DFT results

At the DFT (PBEsol) level, cobalt hopping between interstitial positions in corundum (Al$_2$O$_3$) (path: the lowest for long-range travel along one line, charge +3) (remark: a change of spin could lower the barrier; the supercell may bias an open shell's anisotropy; not checked against measurements) shows a strain derivative of the migration barrier for biaxial strain in the (001) plane (tensile positive) of -107 meV/%, a minimum strain derivative of the migration barrier over orientations, uniaxial stress along [100] (tensile strain positive) of -52 meV/% and a largest (most positive) strain coefficient of the migration energy among orientations, under uniaxial tension along [100] of -30 meV/%. According to rev-vdW-DF2, the band of the skeletal bend at CH bonded to two C and Ir (mixed with the skeletal bend at Ir bonded to four C and O; the 3rd highest in wavenumber of 4 such; one mode per cell) at the reacting site after the step O-H* + Ir(MeCp)(chd) → O-Ir(chd)* + MeCpH (chd = 1,3-cyclohexadiene) on α-cristobalite SiO$_2$(101) surface with 4.9 single silanol groups per nm² (1.6 nm² cell) (remark: such values missed their lab check in r2SCAN+rVV10; the product may have lower forms) has a harmonic frequency ω of 499 cm-1. At the r2SCAN meta-GGA level, an O atom (bonded to 1 In and 2 Ga; 3.28 Å from the defect) at interstitial H (charge -1; as H on metal; nearest metals In at 1.8 Å, Ga at 1.9 Å, In at 2.5 Å, Zn at 2.6 Å and In at 3.2 Å) in amorphous multicomponent oxide with In, Ga and Zn cations in a mole ratio of 2:3:1 (remark: not checked against measurements; a learned potential made the glass; usually not the lowest form at this charge; without the cell's charged background, about 0.2 eV higher per unit of positive charge; with the core hole its sign may differ) shows an O 1s binding energy shift in the initial-state approximation, relative to the O mean in the pristine film of 0.55 eV and an O 1s BE shift (initial state only, same atom, defective minus pristine) of 0.04 eV. According to RPBE on r²SCAN geometries, palladium diffusion by exchange with a vacancy in V$_2$AlC (P6$_3$/mmc) (on Al's site, paired with a vacancy of Al) (remark: the same calculation in r2SCAN missed its lab check) has an activation energy of diffusion at a fixed vacancy concentration of 0.92 eV. According to r²SCAN + transition-state theory, F on O's site in amorphous In-Ga-Zn oxide (In:Ga:Zn = 4:1:1) (mean over sites) (remark: a learned potential made the glass; not checked against measurements; a lower hop is often missed; one hop doesn't show how mobile it is) has a log10 of the F hopping rate in s⁻¹ over the lowest barrier, charge state +1, at 100 °C of -8.6, a log10 of the F hopping rate in s⁻¹ over the lowest barrier, charge state +1, at 250 °C of -2.3 and a log10 of the F hopping rate in s⁻¹ over the lowest barrier, charge state +1, at 400 °C of 1.1. At the transition-state theory on rev-vdW-DF2//r²SCAN+rVV10 level, the reaction O-H* + Ti(C5Me5)(OMe)3 → O-Ti(OMe)3* + C5Me5H (first ligand exchange) on hydroxylated TiO$_2$ (anatase) (001), 4.7 terminal OH/nm^2 (1.28 nm² cell) (remark: r2SCAN+rVV10 missed its lab check on barriers; a barrierless path may exist; a lower path may exist) shows a log₁₀ of the first-order rate constant for reaction from the adsorbed state, in s⁻¹, at 100 °C of -4.7, a log₁₀ of the first-order rate constant for reaction from the adsorbed state, in s⁻¹, at 200 °C of -0.9, a log₁₀ of the first-order rate constant for reaction from the adsorbed state, in s⁻¹, at 300 °C of 1.5 and a log₁₀ of the first-order rate constant for reaction from the adsorbed state, in s⁻¹, at 400 °C of 3.2. According to DD-r²SCAN, scandium substituting for aluminum paired with a vacancy on the aluminum sublattice in wurtzite AlN (net spin 3 μB at charge 0 and 2 μB at charge -1) (remark: the spin is unsure) has a mass-weighted displacement ΔQ between charge states 0 and -1 of 1.78 amu^½ Å and a largest single-atom relaxation between charge states 0 and -1 of 0.17 Å. At the HSE06 hybrid DFT level, lutetium substituting for hafnium paired with sulfur substituting for oxygen in m-HfO$_2$ (charge 0, spin 1/2, on the O site with 3 Hf at a mean 2.08 Å, about C1 symmetry, nucleus: O with 2 Hf at 2.02 to 2.08 Å and 1 Lu at 2.17 Å, 3.06 Å from the atom with the most spin) (remark: this charge is never the stable one) shows a ¹⁷O principal hyperfine coupling constant (smallest in magnitude) of -2.92 MHz, an intermediate-magnitude principal value of the ¹⁷O hyperfine tensor of -2.98 MHz, a ¹⁷O HFC principal value A$_{ii}$ (greatest in magnitude) of -12.3 MHz and a core-polarisation term of the isotropic ¹⁷O HFCC of 2.36 MHz. According to r2SCAN meta-GGA, one chlorine atom introduced into the amorphous Ru$_{70}$Ta$_{30}$ structure (mean over cells, at the highest saddle of the easiest endless path) (remark: a learned potential made the glass) has a distance from Cl to the nearest host atom of 2.26 Å and a N$_c$ of Cl of 7. At the r²SCAN with semicore states level, an In atom (bonded to 6 O at 2.11 to 2.36 Å) in amorphous multicomponent oxide with In, Ga and Zn cations in a mole ratio of 5:1:6 (defect-free, quenched sample 7) (remark: such values missed their lab check, which had only other elements; a learned potential made the glass; the sign means little, as η is near 1) shows a ¹¹⁵In NMR quadrupolar coupling parameter C_Q of 179 MHz. At the r²SCAN+rVV10 level, a neutral Pb atom on Si's site in clean Si(001)-2×1 at an in-plane strain of −1.5% (2.29 nm² cell) shows an average Pb–host bond length for Pb in the sixth atomic layer of 2.56 Å and an average length of the Pb–host bonds in the ninth atomic layer of 2.56 Å. At the r2SCAN meta-GGA level, an In atom (neighbours O at 2.10, 2.17, 2.20 and 2.23 Å; H at 1.75 Å; nearest metal In at 3.02 Å; 1.75 Å from the defect) at an O vacancy holding one H (charge -1; as H on metal; the missing O was bonded to 4 In; nearest metals In at 1.9 Å, In at 2.0 Å, In at 2.3 Å, In at 2.9 Å and Zn at 3.7 Å) in amorphous In-Zn oxide (In:Zn = 5:1) (remark: such values missed their lab check, which had only other elements; a learned potential made the glass; it may ionize in a larger cell; metals trap two of the electrons, and in HSE06 such forms are almost never as stable as charge +1) shows a ¹¹⁵In NMR quadrupolar coupling parameter C_Q of -400 MHz and an electric field gradient asymmetry parameter of 0.32. According to one-shot HSE06 on r²SCAN+rVV10 orbitals and geometries, a substrate-free ZrO$_2$ film with a thickness of 6 cation layers, cut parallel to the (010) plane of the polar Pca21 crystal (polar axis c, 2×1 cell, bare, doped with 2 La for Zr and 1 O vacancy per 54 Å² cell, dopants in the second cation layer) (remark: the same calculation in r2SCAN+rVV10 missed its lab check; the doped film is only metastable with the dopants in the middle) has an energy change on moving La from the middle of the film to the given site (negative if favorable) of -0.092 eV per La. According to DFT (PBEsol), polar Pca2₁ ZrO$_2$ with cation-site fractions of 6.25% La and 6.25% Nb ((001) film at +2% biaxial strain, one quasi-random Zr28La2Nb2O64 cell, lowest unconstrained path found for polarization reversal in 32 formula units) (remark: not checked against measurements; the path passes a structure below both polar states) has a ΔE$_{sw}$ (switching barrier) of 7.0 meV per formula unit. At the PBEsol ΔSCF on r²SCAN+rVV10 geometries level, an N atom (in C4H13HfN2O; bonded to 2 C and Hf) of the adsorbed product of the step O-Hf(NMe2)3* + H2O → O-Hf(NMe2)2(OH)* + HNMe2 (earlier: Hf(NMe2)4 binds at O-H and loses NMe2 as HNMe2) on hydroxylated monoclinic ZrO2(-111), with 4.5 bridging OH per nm² (coverage 0.75 per nm²) (remark: its lab check passed, but had no case like this; the product may have lower forms) shows a N 1s core ionization energy (relative to the vacuum level of the surface with no adsorbate, calibrated using one experimental peak) of 402.56 eV. At the ωB97M-V/C-PCM//B3LYP-D4 level, the aqueous-phase process Si(NH$_2$)(NHSiH$_3$)$_3$ + H$_3$PO$_4$ → NH$_3$ + Si(NHSiH$_3$)$_3$(OP(O)(OH)$_2$) (undissociated molecules at 1 mol/L in pure water, no explicit solvent) (remark: checked against only a few measurements) shows a Gibbs free energy of reaction at 25 °C of -48.3 kJ/mol.